gaseous AlMe3(PMe3), name: trimethyl(trimethylphosphine)aluminium; binary-encounter-Bethe (BEB) theory on G0W0 levels//ωB97X-D3(BJ) (remark: not checked against measurements); incident electron energy at maximum ionization cross section: 66 eV
gaseous InMe3(PMe3), name: trimethyl(trimethylphosphine)indium; binary-encounter-Bethe (BEB) theory on G0W0 levels//ωB97X-D3(BJ) (remark: not checked against measurements); incident electron energy at maximum ionization cross section: 70 eV
gaseous GeI, name: iodogermylidyne radical; binary-encounter-Bethe (BEB) theory on G0W0 levels//ωB97X-D3(BJ) (remark: not checked against measurements); incident electron energy at maximum ionization cross section: 48 eV
gaseous PbOCl, name: chlorooxolead; binary-encounter-Bethe (BEB) theory on G0W0 levels//ωB97X-D3(BJ) (remark: not checked against measurements; too low, as an outer core shell is left out); incident electron energy at maximum ionization cross section: 68 eV
gaseous AlMe3(SMe2), name: (dimethyl sulfide)trimethylaluminium; binary-encounter-Bethe (BEB) theory on G0W0 levels//ωB97X-D3(BJ) (remark: not checked against measurements); incident electron energy at maximum ionization cross section: 66 eV
gaseous PO(OMe), name: methoxooxophosphorus; binary-encounter-Bethe (BEB) theory on G0W0 levels//ωB97X-D3(BJ) (remark: not checked against measurements); incident electron energy at maximum ionization cross section: 84 eV
gaseous SiH2(NMe2), name: (dimethylamido)dihydridosilicon; binary-encounter-Bethe (BEB) theory on G0W0 levels//ωB97X-D3(BJ) (remark: not checked against measurements); incident electron energy at maximum ionization cross section: 68 eV
gaseous SnH(OMe)2, name: hydridodimethoxotin; binary-encounter-Bethe (BEB) theory on G0W0 levels//ωB97X-D3(BJ) (remark: not checked against measurements); incident electron energy at maximum ionization cross section: 75 eV
gaseous GeH2(SMe2), name: (dimethyl sulfide)dihydridogermanium; binary-encounter-Bethe (BEB) theory on G0W0 levels//ωB97X-D3(BJ) (remark: not checked against measurements); incident electron energy at maximum ionization cross section: 60 eV
gaseous GaMe2(SMe), name: (methanethiolato)dimethylgallium; binary-encounter-Bethe (BEB) theory on G0W0 levels//ωB97X-D3(BJ) (remark: not checked against measurements); incident electron energy at maximum ionization cross section: 68 eV
gaseous BBr3(thf), name: tribromo(tetrahydrofuran)boron; binary-encounter-Bethe (BEB) theory on G0W0 levels//ωB97X-D3(BJ) (remark: not checked against measurements); incident electron energy at maximum ionization cross section: 67 eV
gaseous BiCl2, name: bismuth dichloride; binary-encounter-Bethe (BEB) theory on G0W0 levels//ωB97X-D3(BJ) (remark: not checked against measurements); incident electron energy at maximum ionization cross section: 60 eV
gaseous InH2(NMe3), name: dihydrido(trimethylamine)indium; binary-encounter-Bethe (BEB) theory on G0W0 levels//ωB97X-D3(BJ) (remark: not checked against measurements); incident electron energy at maximum ionization cross section: 71 eV
gaseous TeCl(OtBu), name: (tert-butoxo)chlorotellurium; binary-encounter-Bethe (BEB) theory on G0W0 levels//ωB97X-D3(BJ) (remark: not checked against measurements); incident electron energy at maximum ionization cross section: 70 eV
gaseous S3, name: trisulfur; binary-encounter-Bethe (BEB) theory on G0W0 levels//ωB97X-D3(BJ) (remark: not checked against measurements); incident electron energy at maximum ionization cross section: 60 eV
gaseous SnFI2, name: fluorodiiodotin; binary-encounter-Bethe (BEB) theory on G0W0 levels//ωB97X-D3(BJ) (remark: not checked against measurements); incident electron energy at maximum ionization cross section: 59 eV